First-principles data

crystal	symmetry	case	theory	remark	result
Mg$_{5}$Sb(100) surface	Cmmm	8.9 Å thin film	PBEsol+D3(BJ)	doubtful: the k-mesh, or the interpolation on it, may be too coarse	DOS within ~0.2 eV of E$_{F}$ 0.432 states/eV per atom
WTaO$_{4}$(100) surface	Pmn2$_{1}$	4.1 Å thin film	HSE	-	DOS within ~0.2 eV of E$_{F}$ 0.179 states/eV per atom
Zn$_{5}$Pd(10$\bar{1}$0) surface	P$\bar{6}$2m	4.1 Å thin film	GGA-PBEsol	doubtful	DOS within ~0.2 eV of E$_{F}$ 0.567 states/eV per atom
Al$_{7}$Co$_{2}$Fe$_{2}$(010) surface	C2/m	11.1 Å thin film	HSE	-	DOS within ~0.2 eV of E$_{F}$ 0.169 states/eV per atom; spin polarisation in the vicinity of the Fermi level 23.86 %; maximum site-projected spin moment 2.558 μ_B